{"formula": "tetragonal MoRh3Zn2(1 0 1)", "sg": "P4/mmm, no. 123", "case": "film 5.4 angstroms in thickness", "xc": "WC", "density of states within about 0.2 eV of the Fermi level [states/eV per atom]": 0.699}
{"formula": "fcc Fe", "sg": "Fm-3m", "case": "Au substituting for Fe, 1 in 27", "xc": "r2SCAN+rVV10", "substitution energy [eV]": 0.24}